Calculations on the V vacancy at the Si-terminated C40 VSi2(10-12) surface (unreconstructed surface, lowest-energy termination) with PBEsol (remark: the same calculation in r2SCAN missed its lab check on pure metals' adatoms; its lowest form is Si vacancy plus Si on V's site; a lower path may exist; uses lower magnetic states in which it wasn't relaxed; this ideal face wouldn't be stable in equilibrium) yield a transition state energy ETS across [010] with the unreconstructed defect as the energy zero of 3.41 eV.